Calculated properties

Crystal & Space group & System & Functional & Result \\
\hline
LaNiGa3 & I-4m2 & (100) surface, 8.4 Å film & PBEsol & γ$_{surf}$ 1.19 J/m² \\
LiZn3Sc8Ni4 & I4/mmm & - & r2SCAN & electronic density of states near the Fermi level (within about 0.4 eV) 0.658 states/eV per atom; ΔH$_{mix}$ relative to LiSc$_{2}$Ni (P4/mmm) and ZnSc$_{2}$Ni (P4/mmm) -7.062 meV atom⁻¹ \\
Mn-Ni-Al compound MnNi$_{2}$Al$_{4}$ & R$\bar{3}$m & Ag$_{Ni}$, 1 in 8 & LDA & electronic density of states near the Fermi level (within about 0.4 eV) 0.590 states/eV per atom; spin polarisation near the Fermi level -43.96 %; net spin magnetisation per cell 5.175 μ_B; largest single-site spin moment (m$_{max}$) 1.609 μ_B \\
chalcopyrite MgSiAs$_{2}$ & - & Co$_{Si}$, 1 in 10 & r2SCAN & net spin magnetisation per cell 3 μ_B; largest single-site spin moment (m$_{max}$) 2.070 μ_B \\